step in which adsorbed CH₂CH(CH)O and adsorbed O react to give adsorbed CH₂CH(C)O and adsorbed OH on Mo(321); rev-vdW-DF2 (remark: not checked against measurements); reaction energy with each species adsorbed separately: 0.10 eV
bare tungsten(110), reaction Mo(CO)6 → Mo(CO)5* + CO* at a full inhibitor layer of benzotriazole (bound by benzotriazole → C6H5N3*; 2.0 per nm²), less one molecule per cell,, supercell area of 1.48 nm²; r2SCAN+rVV10 (remark: not checked against measurements; other bonds change too); adsorbed-product state energy with respect to the isolated reactants: -5.67 eV
CCC* → C2* + C* on Rh(111); r2SCAN+rVV10//rev-vdW-DF2 (remark: not checked against measurements; the slab's lower magnetic state isn't used); reaction energy with each species adsorbed separately: -0.38 eV
IrH(PF₃)₃* dissociation into IrH(PF₃)₂* and PF₃* on Ir(111); rev-vdW-DF2 (remark: this method puts whole depositions too far uphill); reaction energy with each species adsorbed separately: -0.56 eV